PBEsol on rescaled r2SCAN geometries gives interstitial B in MoSi2 (space group I4/mmm) (under 1 bar each of B2H6 and H2, if no compound forms) (remark: not checked against measurements) a log10 of the equilibrium concentration of dissolved B in atoms per host atom at 100 °C of -21.0, a log10 of the equilibrium concentration of dissolved B in atoms per host atom at 400 °C of -9.5 and a log10 of the equilibrium concentration of dissolved B in atoms per host atom at 800 °C of -4.0.